Crystal; Symmetry; Theory; Remark; Energy of formation [eV per atom]
TiMoRu3Co3; P4mm; BLYP; doubtful: it includes the strain energy of another functional's geometry; -0.07